Simulation summary

We ran optB86b-vdW on the (100) facet of CoAlGe (cobalt aluminum germanide) in No. 129 (5.8 Å film) (remark: doubtful: it includes the strain energy of another functional's geometry) and found that its specific surface energy is 1.62 J/m².

We ran r2SCAN on the (010) facet of LaAs2 (lanthanum arsenide) in No. 14 (6.8 Å film) and found that its specific surface energy is 0.68 J/m².

When the (110) surface of LaNbO4 in Cmc21 (7.6 Å film) is calculated with MACE-MPA-0 (machine-learned potential), the specific surface energy is 0.82 J/m².

When the intermetallic TaCo (010) surface in No. 63 (4.1 Å film) is calculated with AM05 (remark: doubtful: it includes the strain energy of another functional's geometry), the specific surface energy is 3.29 J/m².

We ran PBEsol on the (10-10) facet of Sn3BiTe4 (tin bismuth telluride) in No. 166 (6.6 Å film) and found that its specific surface energy is 0.35 J/m².

When the intermetallic CoAg3Cu2 (100) surface in No. 12 (16.4 Å film) is calculated with HSE06 (remark: doubtful: it includes the strain energy of another functional's geometry), the specific surface energy is 1.07 J/m².

We ran PBEsol on the (100) surface of NbPd8 in I4/mmm (12.4 Å film) and found that its specific surface energy is 2.14 J/m².

When the intermetallic TiTa2NbMo4 (11-20) surface in No. 166 (9.0 Å film) is calculated with r2SCAN, the specific surface energy is 2.65 J/m².

When the intermetallic La3Rh2NiSn3 (10-10) surface in No. 189 (19.4 Å film) is calculated with LDA (remark: doubtful: it includes the strain energy of another functional's geometry), the specific surface energy is 1.28 J/m².

We ran PET-OMat-S (machine-learned potential) on the (100) facet of CoVO4 (cobalt vanadium oxide) in No. 12 (5.5 Å film) and found that its specific surface energy is 0.60 J/m².

We ran r2SCAN on the CdHg4S2Se3 (100) surface in No. 44 (8.5 Å film) and found that its specific surface energy is 0.23 J/m².

We ran TM on the (11-20) facet of AuSn2Sb (gold tin antimonide) in No. 166 (4.2 Å film) (remark: doubtful: it includes the strain energy of another functional's geometry) and found that its specific surface energy is 0.59 J/m².

We ran PBEsol on the (110) surface of Rh4PtAl5 in P4/mmm (6.2 Å film) and found that its specific surface energy is 1.96 J/m².

When the (11-20) facet of RuTlF6 (ruthenium thallium fluoride) in No. 166 (11.5 Å film) is calculated with PBEsol, the specific surface energy is 0.06 J/m².

We ran PBEsol on the (110) facet of LiMgPtSb (lithium magnesium platinum antimonide) in No. 216 (4.6 Å film) and found that its specific surface energy is 0.73 J/m².

When the intermetallic TiZnBi (100) surface in No. 139 (12.5 Å film) is calculated with r2SCAN, the specific surface energy is 1.11 J/m².

We ran r2SCAN+SOC on the intermetallic TiNb2Ru3 (10-10) surface in No. 164 (11.4 Å film) and found that its specific surface energy is 2.37 J/m².

We ran HISS+SOC on the (001) facet of ZrO2 (zirconium oxide) in No. 12 (13.0 Å film) (remark: doubtful: it includes the strain energy of another functional's geometry) and found that its specific surface energy is 1.44 J/m². When ZrO2 (monoclinic, P21/c) is measured, the mean surface energy is 2.9 J/m² (surface enthalpy, hydrated surface, averaged over facets, calorimetry on nanoparticles).

When the Zr3CP (100) surface in No. 63 (3.4 Å film) is calculated with r2SCAN, the specific surface energy is 2.09 J/m².

We ran PET-OMat-S (machine-learned potential) on the intermetallic Ru2Co (11-20) surface in No. 187 (6.6 Å film) and found that its specific surface energy is 2.87 J/m².

When the (11-20) surface of Hg2Zn2SeTe3 in P3m1 (4.4 Å film) is calculated with PET-OMAD-S (machine-learned potential), the specific surface energy is 0.18 J/m².

When the intermetallic LaGa2Al4 (100) surface in No. 65 (8.5 Å film) is calculated with LDA (remark: doubtful: it includes the strain energy of another functional's geometry), the specific surface energy is 1.03 J/m².

When the (001) surface of Au2Ag3 in C2/m (13.6 Å film) is calculated with PET-OMAD-S (machine-learned potential), the specific surface energy is 1.26 J/m².

We ran PBEsol on the (100) facet of InGa4As5 (indium gallium arsenide) in No. 119 (4.1 Å film) and found that its specific surface energy is 0.54 J/m².